Calculated properties

1. ordered Ge$_{0.25}$Si$_{0.75}$ in P-4m2, (100) plane strained biaxially by +3%, remaining dimensions unchanged: GW (G₀W₀@PBEsol) calculated band-gap energy 0.68 eV
2. TiZrPb$_2$O$_6$ in I4mm, (001) in-plane biaxial strain of -0.75%: PBEsol0 calculated band-gap energy 4.00 eV